DFT results

[r2SCAN] HfTa2AlC4 (P1): V/N = 11.1 Å3/atom
[PET-OMat-S (machine-learned potential)] YbNi2Ge2 (I4/mmm): V/N = 15.8 Å3/atom
[PET-MAD-S 1.6 (machine-learned potential)] Cu4P4As7N (P1): V/N = 18.4 Å3/atom
[PBEsol] GeSi3 (P-4m2): V/N = 20.6 Å3/atom
[r2SCAN] Zr2Ti2Nb2Ni9 (P1): V/N = 13.6 Å3/atom
[r2SCAN] TaMo3C4 (Pm-3m): V/N = 10.6 Å3/atom
[SCAN+rVV10] Mo4S2Te5Se (Pm): V/N = 22.9 Å3/atom
[PBEsol] LaNiGe (P4/nmm): V/N = 20.1 Å3/atom
[EAM (force field)] Co5Ni4CuAg2 (Cm): V/N = 12.3 Å3/atom
[HSE06] SrCaSeS3 (Aem2): V/N = 23.4 Å3/atom
[WC] RuPb2 (P4_2/mnm): V/N = 26.2 Å3/atom
[HSE06] Lu6AsS4 (Cmcm): V/N = 20.8 Å3/atom
[PBEsol] Pd2Au8Ag (C2/m): V/N = 16.7 Å3/atom
[MACE-MPA-0 (machine-learned potential)] EuCuGa2 (Cmcm): V/N = 19.9 Å3/atom
[rVV10] TiHf2TaSe8 (P2/m): V/N = 24.3 Å3/atom
[PET-OMat-S (machine-learned potential)] BaLaAs (Fmmm): V/N = 34.1 Å3/atom